Computed values

Formula & Space group & System & Method & Remark & Result \\
\hline
InGaSb$_2$ & P3m1 & -2% uniaxial deformation along [1$\bar{1}$00] & PET-MAD-S 1.6+D3(BJ) (machine-learned potential) & - & energy relative to the unstrained structure 2.579 meV/atom; uniaxial stress (+ tensile, − compressive) -1.304 GPa \\
GeSiO$_4$ & I$\bar{4}$ & ε$_{biax}$ = -1.5% in the (110) plane & PBE & - & energy relative to the unstrained structure 1.840 meV/atom; mean in-plane stress σ$_∥$ (positive = tensile) -1.074 GPa \\
GaAl$_3$N$_4$ & P3m1 & ε$_{biax}$ = -0.5% in the (0001) plane & PBEsol & - & energy relative to the unstrained structure 0.806 meV/atom; mean in-plane stress σ$_∥$ (positive = tensile) -2.295 GPa \\
AuCoAs$_2$ & P$\bar{3}$m1 & ε$_{biax}$ = +1.5% in the (10$\bar{1}$0) plane & PET-MAD-S 1.6 (machine-learned potential) & doubtful: the cell's symmetry or starting geometry may have kept it from a lower structure & energy relative to the unstrained structure -0.162 meV/atom \\
Al$_2$PSb & R3m & ε$_{biax}$ = -1.5% in the (10$\bar{1}$0) plane & PET-OMAD-S (machine-learned potential) & - & energy relative to the unstrained structure 4.062 meV/atom; mean in-plane stress σ$_∥$ (positive = tensile) -1.785 GPa \\
Sr5Sb3O12 & P-1 & -0.8% uniaxial strain along [010] & MACE-MPA-0 (machine-learned potential) & - & energy relative to the unstrained structure 0.392 meV/atom; uniaxial stress (+ tensile, − compressive) -1.046 GPa \\
CuSn4 & Ccce & -2% biaxial strain in the (001) plane & CHGNet 0.3.0 (machine-learned potential) & - & energy relative to the unstrained structure 1.682 meV/atom; mean in-plane stress σ$_∥$ (positive = tensile) -0.624 GPa \\
trigonal GaVC₂ & P3m1, trigonal & under biaxial strain of +2% in the (0001) plane, other dimensions fixed & PBE & - & energy relative to the unstrained structure 9.316 meV/atom; mean in-plane stress σ$_∥$ (positive = tensile) 6.625 GPa \\